Calculated properties

Q: What does PBE give for orthorhombic ordered Ta0.5Nb0.5As0.5P0.5 (No. 44) (+1% (001) biaxial strain)?
A: The cell volume per atom is 17.0 Å3/atom.

Q: What does PET-OMat-S (machine-learned potential) give for hexagonal VTaCN (No. 174)?
A: The C44 is 138.0 GPa, the ν_VRH is 0.296, the longitudinal sound speed in the polycrystalline material is 6.746 km s⁻¹, the S-wave velocity of the polycrystalline material is 3.632 km s⁻¹ and the θ_D from elastic constants is 546.8 K.

Task: estimate the r²SCAN result for cubic mercury(I) oxide (No. 224) (at 2 GPa).
Answer: cell volume per atom 22.5 Å3/atom

Q: What does PBE give for orthorhombic ZnBeCd3SeTe4 (No. 21)?
A: The cell volume per atom is 30.6 Å3/atom.

Q: What does WC give for AuCuI2 (P3m1) (remark: without LO-TO splitting)?
A: The highest Γ-point phonon frequency is 148 cm⁻¹.

Task: estimate the PBE result for orthorhombic AlCuAsBr (No. 24).
Answer: longest Al–neighbour distance in the first coordination sphere 2.528 Å

Task: estimate the MS2 result for monoclinic Ti3TaSi3Ge (No. 6).
Answer: mean density of states in a window of roughly ±0.2 eV centred on E_F 0.550 states/eV per atom

Q: What does PBE give for trigonal CuNiCo10 (No. 156) (-0.8% (0001) biaxial strain) (remark: doubtful)?
A: The mean density of states in a window of roughly ±0.4 eV centred on E_F is 0.942 states/eV per atom, the DOS spin polarization near E_F is -60.46 % and the E_strain is 2.297 meV per atom.